First-principles data

At the Stillinger-Weber (force field) level, HgZnS2 (space group P3m1) shows a G_Hill of 28.10 GPa, a VRH Young's modulus of 76.10 GPa, an elastic modulus C11 of 130.3 GPa, an elastic modulus C12 of 67.38 GPa, an elastic modulus C13 of 63.95 GPa and an elastic modulus C33 of 130.1 GPa.
According to MACE-MPA-0 (machine-learned potential), Co3Ni3N2 (space group #149) (superlattice, 2/2 stacking) has a G_Hill of 66.00 GPa, a VRH Young's modulus of 177.5 GPa, a Poisson's ratio from the Hill-averaged bulk and shear moduli of 0.344, an aggregate compressional wave velocity V_P of 5.788 km/s, a shear sound speed (polycrystalline) of 2.819 km/s and a θ_D from elastic constants of 444.9 K.
According to PET-OMat-S (machine-learned potential), HfZnCd (space group #74) (superlattice, 1/1 stacking) has a G_Hill of 49.80 GPa, a VRH Young's modulus of 128.0 GPa and a maximum phonon frequency at Γ (simulation cell) of 259.5 cm^-1.
At the PET-MAD-S 1.6 (machine-learned potential) level, Ca3La3Pb2 (space group #166) (superlattice, 1/1 stacking) shows a G_Hill of 18.42 GPa, a VRH Young's modulus of 47.19 GPa, a Poisson's ratio from the Hill-averaged bulk and shear moduli of 0.281, an aggregate compressional wave velocity V_P of 3.166 km/s, a shear sound speed (polycrystalline) of 1.747 km/s and a θ_D from elastic constants of 181.2 K.
According to PET-OMat-S (machine-learned potential), ordered Cd0.5Mg0.25Zn0.25Te (space group #82) (superlattice, 1/1 stacking) has a G_Hill of 14.80 GPa, a VRH Young's modulus of 39.02 GPa and a maximum phonon frequency at Γ (simulation cell) of 243.1 cm^-1.
At the SevenNet-l3i5 (machine-learned potential) level, W4GeSi7 (space group Imm2) shows a G_Hill of 97.48 GPa, a VRH Young's modulus of 254.4 GPa, a Poisson's ratio from the Hill-averaged bulk and shear moduli of 0.305, an aggregate compressional wave velocity V_P of 5.900 km/s, a shear sound speed (polycrystalline) of 3.125 km/s and a θ_D from elastic constants of 432.2 K.
According to PET-MAD-S 1.6 (machine-learned potential), ordered Al0.5In0.5BSb2 (space group #115) (superlattice, 1/1 stacking) has a G_Hill of 36.72 GPa, a VRH Young's modulus of 92.88 GPa, an elastic modulus C11 of 109.2 GPa, an elastic modulus C12 of 33.19 GPa, an elastic modulus C13 of 47.74 GPa and an elastic modulus C33 of 119.6 GPa.
According to PET-OMAD-S (machine-learned potential), MgZnHgTe3 (space group Imm2) has a G_Hill of 13.82 GPa, a VRH Young's modulus of 37.23 GPa, a maximum phonon frequency at Γ (simulation cell) of 268.1 cm^-1, a Poisson's ratio from the Hill-averaged bulk and shear moduli of 0.347, an aggregate compressional wave velocity V_P of 3.181 km/s and a shear sound speed (polycrystalline) of 1.538 km/s.
According to PET-OMat-S (machine-learned potential), Pb3CdSe2S2 (space group #160) (superlattice, 2/2 stacking) has a G_Hill of 18.34 GPa, a VRH Young's modulus of 49.14 GPa, a maximum phonon frequency at Γ (simulation cell) of 218.6 cm^-1, a Poisson's ratio from the Hill-averaged bulk and shear moduli of 0.340, an aggregate compressional wave velocity V_P of 3.195 km/s and a shear sound speed (polycrystalline) of 1.575 km/s.
According to MACE-MPA-0 (machine-learned potential), Sb3AlP4 (space group #25) has a G_Hill of 19.31 GPa, a VRH Young's modulus of 50.56 GPa, a maximum phonon frequency at Γ (simulation cell) of 316.3 cm^-1, a Poisson's ratio from the Hill-averaged bulk and shear moduli of 0.309, an aggregate compressional wave velocity V_P of 3.861 km/s and a shear sound speed (polycrystalline) of 2.029 km/s.
According to MACE-MPA-0 (machine-learned potential), TaVNb2C2N2 (space group Pm) (1 + 1 superlattice) has a G_Hill of 110.2 GPa, a VRH Young's modulus of 296.4 GPa, a maximum phonon frequency at Γ (simulation cell) of 586.2 cm^-1, a Poisson's ratio from the Hill-averaged bulk and shear moduli of 0.344, an aggregate compressional wave velocity V_P of 7.160 km/s and a shear sound speed (polycrystalline) of 3.488 km/s.
At the MACE-MPA-0 (machine-learned potential) level, LaThZn4 (space group Pmmm) (1 + 1 superlattice) shows a G_Hill of 28.62 GPa, a VRH Young's modulus of 72.63 GPa, a Poisson's ratio from the Hill-averaged bulk and shear moduli of 0.269, an aggregate compressional wave velocity V_P of 3.381 km/s, a shear sound speed (polycrystalline) of 1.901 km/s and a θ_D from elastic constants of 224.4 K.
According to PBEsol, CuAu-I-type GaSb0.5As0.5 (superlattice, 1/1 stacking) (remark: doubtful: the k-mesh, or the interpolation on it, may be too coarse) has a G_Hill of 31.70 GPa, a VRH Young's modulus of 80.30 GPa, a Poisson's ratio from the Hill-averaged bulk and shear moduli of 0.267, an empirically estimated Vickers hardness of 4.787 GPa, an aggregate compressional wave velocity V_P of 4.313 km/s and a shear sound speed (polycrystalline) of 2.433 km/s.
In the lab, KCl (Fm-3m) shows a shear modulus of 9.3 GPa. In the lab, KCl (cubic, Fm-3m) shows a Young's modulus of 25 GPa (293 K, polycrystalline average calculated from single-crystal elastic data) and a Poisson's ratio of 0.27 (polycrystal, 293 K). At the LDA level, B2 KCl (space group Pm-3m) shows a G_Hill of 16.06 GPa, a VRH Young's modulus of 40.74 GPa, an elastic modulus C11 of 63.20 GPa, an elastic modulus C12 of 12.29 GPa, an elastic modulus C44 of 11.70 GPa and a Poisson's ratio from the Hill-averaged bulk and shear moduli of 0.268.
According to MACE-MPA-0 (machine-learned potential), YNbO4 (space group P2/c) has a G_Hill of 59.61 GPa, a VRH Young's modulus of 156.9 GPa, a maximum phonon frequency at Γ (simulation cell) of 756.2 cm^-1, a Poisson's ratio from the Hill-averaged bulk and shear moduli of 0.317, an aggregate compressional wave velocity V_P of 6.446 km/s and a shear sound speed (polycrystalline) of 3.340 km/s.
According to PET-OMat-S (machine-learned potential), ordered Zn0.25Cd0.25Hg0.5S (space group #156) (superlattice, 1/1 stacking) has a G_Hill of 19.07 GPa, a VRH Young's modulus of 51.18 GPa, an elastic modulus C11 of 76.69 GPa, an elastic modulus C12 of 42.65 GPa, an elastic modulus C13 of 36.53 GPa and an elastic modulus C33 of 102.1 GPa.
At the PET-OMat-S (machine-learned potential) level, ZrCrN2 (space group #123) shows a G_Hill of 125.8 GPa, a VRH Young's modulus of 312.4 GPa, an elastic modulus C11 of 370.2 GPa, an elastic modulus C12 of 124.1 GPa, an elastic modulus C13 of 101.5 GPa and an elastic modulus C33 of 421.2 GPa.
At the PET-OMAD-S (machine-learned potential) level, Nb6GaSb (space group #115) (superlattice, 2/2 stacking) shows a G_Hill of 65.40 GPa, a VRH Young's modulus of 172.2 GPa, a Poisson's ratio from the Hill-averaged bulk and shear moduli of 0.317, an aggregate compressional wave velocity V_P of 5.229 km/s, a shear sound speed (polycrystalline) of 2.708 km/s and a θ_D from elastic constants of 348.1 K.
According to r2SCAN, BaAuBi (space group #194) has a G_Hill of 24.18 GPa, a VRH Young's modulus of 61.29 GPa, an elastic modulus C11 of 99.44 GPa, an elastic modulus C12 of 47.05 GPa, an elastic modulus C13 of 19.41 GPa and an elastic modulus C33 of 54.21 GPa.
At the LDA level, ordered AlSb0.5As0.5 (space group #115) (superlattice, 2/2 stacking) shows a G_Hill of 36.51 GPa and a VRH Young's modulus of 92.10 GPa.
According to PET-OMat-S (machine-learned potential), TiNiCo2Si2 (space group #14) (superlattice, 2/2 stacking) has a G_Hill of 61.95 GPa, a VRH Young's modulus of 167.1 GPa, a Poisson's ratio from the Hill-averaged bulk and shear moduli of 0.348, an aggregate compressional wave velocity V_P of 6.462 km/s, a shear sound speed (polycrystalline) of 3.118 km/s and a θ_D from elastic constants of 453.4 K.
According to PET-OMat-S (machine-learned potential), Ti2AlSb (space group #47) has a G_Hill of 37.25 GPa, a VRH Young's modulus of 99.78 GPa, a maximum phonon frequency at Γ (simulation cell) of 297.0 cm^-1, a Poisson's ratio from the Hill-averaged bulk and shear moduli of 0.340, an aggregate compressional wave velocity V_P of 5.191 km/s and a shear sound speed (polycrystalline) of 2.559 km/s.
At the MACE-MPA-0+D3(BJ) (machine-learned potential) level, CeHfO4 (space group #123) (superlattice, 1/1 stacking) shows a G_Hill of 74.58 GPa, a VRH Young's modulus of 201.2 GPa, a Poisson's ratio from the Hill-averaged bulk and shear moduli of 0.349, an aggregate compressional wave velocity V_P of 6.039 km/s, a shear sound speed (polycrystalline) of 2.911 km/s and a θ_D from elastic constants of 425.2 K.
According to MACE-MPA-0+D3(BJ) (machine-learned potential), BaSrZrSnO6 (space group P4mm) (1 + 1 superlattice) has a G_Hill of 84.72 GPa, a VRH Young's modulus of 213.0 GPa, a maximum phonon frequency at Γ (simulation cell) of 735.8 cm^-1, a Poisson's ratio from the Hill-averaged bulk and shear moduli of 0.257, an aggregate compressional wave velocity V_P of 6.512 km/s and a shear sound speed (polycrystalline) of 3.723 km/s.